- Mg2HfGeO6 in R3, +2.25% biaxial strain in the (0001) plane: PET-OMat-S+D3(BJ) (machine-learned potential) total energy per atom referenced to zero strain 13.15 meV atom⁻¹, ⟨σ$_{∥}$⟩ (tension positive) 8.381 GPa
- tetragonal CoAgCuAl in #119, (001)-plane biaxial strain: -1%: EAM (force field) total energy per atom referenced to zero strain 1.072 meV atom⁻¹, ⟨σ$_{∥}$⟩ (tension positive) -1.209 GPa
- AgAsO3 in C2/c, +3.6% shear strain between [100] and [010]: DFT (PBE) total energy per atom referenced to zero strain 0.453 meV atom⁻¹, shear stress τ 0.263 GPa
- LiNbO3-type magnesium metasilicate, ε$_{biax}$ = +2.4% in the (0001) plane, all other strains zero: rigid-ion Morse (force field) total energy per atom referenced to zero strain 17.36 meV atom⁻¹, ⟨σ$_{∥}$⟩ (tension positive) 12.05 GPa
- orthorhombic ZrSnO$_{4}$ in #65, (010)-plane biaxial strain: -3%: rigid-ion Morse (force field) total energy per atom referenced to zero strain 45.98 meV atom⁻¹, ⟨σ$_{∥}$⟩ (tension positive) -21.26 GPa
- rhombohedral Zn$_{2}$SnSiO$_{6}$ in #146, ε$_{biax}$ = +2.4% in the (0001) plane, all other strains zero: DFT (PBEsol) total energy per atom referenced to zero strain 15.88 meV atom⁻¹, ⟨σ$_{∥}$⟩ (tension positive) 10.22 GPa
- monoclinic AlB$_{3}$N$_{4}$ in #6, +2% axial strain along [100] at fixed cross-section: GFN1-xTB (tight binding) total energy per atom referenced to zero strain 4.701 meV atom⁻¹, uniaxial stress (tension positive) 9.173 GPa
- tetragonal HfZrTiN$_{3}$ in #107, ε$_{biax}$ = +2.25% in the (100) plane, all other strains zero: SevenNet-l3i5 (machine-learned potential) total energy per atom referenced to zero strain 19.34 meV atom⁻¹, ⟨σ$_{∥}$⟩ (tension positive) 11.68 GPa
- orthorhombic Sn$_{2}$SiGeO$_{8}$ in #47, ε$_{biax}$ = +2% in the (001) plane, all other strains zero: PET-OMAD-S (machine-learned potential) total energy per atom referenced to zero strain 15.20 meV atom⁻¹, ⟨σ$_{∥}$⟩ (tension positive) 11.04 GPa
- Cu2WS2Se2, sheet, +1.6% biaxial strain in its plane: SevenNet-l3i5 (machine-learned potential) total energy per atom referenced to zero strain 2.805 meV atom⁻¹, mean in-plane 2D stress (positive = tensile) 0.618 N/m
- cuprite (red copper oxide), (001)-plane biaxial strain: +2.4%: PET-OMAD-S (machine-learned potential) total energy per atom referenced to zero strain 0.129 meV atom⁻¹, ⟨σ$_{∥}$⟩ (tension positive) 0.127 GPa
- rhombohedral ordered Ta$_{0.5}$Nb$_{0.5}$C in #166, (0001)-plane biaxial strain: +2.4%: MACE-MPA-0 (machine-learned potential) total energy per atom referenced to zero strain 23.32 meV atom⁻¹, ⟨σ$_{∥}$⟩ (tension positive) 13.26 GPa
- orthorhombic ordered Hf$_{0.25}$Ti$_{1.75}$N in #44, [010], [001] shear strain component = +1.5%: GFN1-xTB (tight binding) total energy per atom referenced to zero strain -54.95 meV atom⁻¹, shear stress τ -6.399 GPa
- cubic perovskite caesium calcium chloride in #221, ε$_{biax}$ = +3% in the (110) plane, all other strains zero: DFT-LDA total energy per atom referenced to zero strain 11.87 meV atom⁻¹, ⟨σ$_{∥}$⟩ (tension positive) 2.033 GPa
- HfZrO4 in P-4m2, -1.6% uniaxial strain along [110]: DFT (PBE) total energy per atom referenced to zero strain 3.917 meV atom⁻¹, uniaxial stress (tension positive) -6.598 GPa
- monoclinic ordered W$_{0.25}$Mo$_{0.75}$N in #12, (100)-plane biaxial strain: +2.4%: PET-MAD-S 1.6 (machine-learned potential) total energy per atom referenced to zero strain 16.22 meV atom⁻¹, ⟨σ$_{∥}$⟩ (tension positive) 10.69 GPa
- tetragonal ordered In$_{0.5}$Ga$_{0.5}$Te in #140, (001)-plane biaxial strain: +2.4%: CHGNet 0.3.0 (machine-learned potential) total energy per atom referenced to zero strain 1.416 meV atom⁻¹, ⟨σ$_{∥}$⟩ (tension positive) 0.297 GPa
- WZ aluminium arsenide, ε$_{biax}$ = +3% in the (0001) plane, all other strains zero: GFN1-xTB (tight binding) total energy per atom referenced to zero strain 17.77 meV atom⁻¹, ⟨σ$_{∥}$⟩ (tension positive) 4.047 GPa
- monoclinic Fe$_{3}$CoB$_{4}$ in #6, (001)-plane biaxial strain: -0.75%: PET-OMat-S (machine-learned potential) total energy per atom referenced to zero strain 1.230 meV atom⁻¹, ⟨σ$_{∥}$⟩ (tension positive) -3.336 GPa
- monoclinic Mn$_{2}$PBr in #8, -1% strain applied along the [100] axis: PET-OMat-S (machine-learned potential) (remark: doubtful: it relaxed to a cell whose proportions differ from the given one's by over 8%) total energy per atom referenced to zero strain 0.300 meV atom⁻¹, uniaxial stress (tension positive) -0.543 GPa
- monoclinic Hf$_{2}$S$_{3}$O in #4, ε$_{biax}$ = -2.4% in the (100) plane, all other strains zero: PET-MAD-S 1.6 (machine-learned potential) total energy per atom referenced to zero strain 16.78 meV atom⁻¹, ⟨σ$_{∥}$⟩ (tension positive) -6.274 GPa
- monoclinic Ag$_{3}$Cu$_{5}$O$_{4}$ in #8, (001)-plane biaxial strain: +3%: CHGNet 0.3.0+D3(BJ) (machine-learned potential) total energy per atom referenced to zero strain 1.955 meV atom⁻¹, ⟨σ$_{∥}$⟩ (tension positive) 0.709 GPa
- rock-salt ZnO in Fm-3m, -0.5% biaxial strain in the (001) plane: DFT (PBE) total energy per atom referenced to zero strain 0.436 meV atom⁻¹, ⟨σ$_{∥}$⟩ (tension positive) -1.444 GPa
- monoclinic SnGe$_{2}$Si$_{3}$N$_{8}$ in #6, (010)-plane biaxial strain: +1.2%: DFT (PBE) total energy per atom referenced to zero strain 3.984 meV atom⁻¹, ⟨σ$_{∥}$⟩ (tension positive) 4.326 GPa
- monoclinic AlGaV$_{2}$Se$_{8}$ in #5, (001)-plane biaxial strain: -0.75%: DFT (PBE) (remark: doubtful: it includes the strain energy of another functional's geometry) total energy per atom referenced to zero strain 4.202 meV atom⁻¹
- tetragonal BaSrTa$_{2}$O$_{6}$ in #123, +1.6% axial strain along [100] at fixed cross-section: DFT (PBE) total energy per atom referenced to zero strain 3.268 meV atom⁻¹, uniaxial stress (tension positive) 4.761 GPa
- orthorhombic barium metastannate in #74, +1.6% strain applied along the [001] axis: PBE+rVV10L total energy per atom referenced to zero strain 2.207 meV atom⁻¹, uniaxial stress (tension positive) 3.264 GPa
- tetragonal Ba$_{2}$ZrTiO$_{6}$ in #123, (100)-plane biaxial strain: +2%: PET-MAD-S 1.6 (machine-learned potential) total energy per atom referenced to zero strain 11.09 meV atom⁻¹, ⟨σ$_{∥}$⟩ (tension positive) 6.228 GPa
- tetragonal PtCu$_{2}$Al$_{3}$ in #123, [001], [100] shear strain component = +3.38%: MACE-MPA-0 (machine-learned potential) total energy per atom referenced to zero strain 3.786 meV atom⁻¹, shear stress τ 2.611 GPa
- rhombohedral Hg$_{2}$Zn$_{5}$S$_{6}$Se in #160, (0001)-plane biaxial strain: -1.5%: DFT (PBE) total energy per atom referenced to zero strain 3.721 meV atom⁻¹, ⟨σ$_{∥}$⟩ (tension positive) -1.714 GPa
- trigonal Ru$_{3}$PtRh$_{2}$ in #156, (0001)-plane biaxial strain: -3%: DFT (PBEsol) (remark: doubtful: it includes the strain energy of another functional's geometry) total energy per atom referenced to zero strain 71.54 meV atom⁻¹
- rhombohedral Ti$_{4}$C$_{3}$N in #166, (0001)-plane biaxial strain: -2%: GFN1-xTB (tight binding) total energy per atom referenced to zero strain 11.78 meV atom⁻¹, ⟨σ$_{∥}$⟩ (tension positive) -10.24 GPa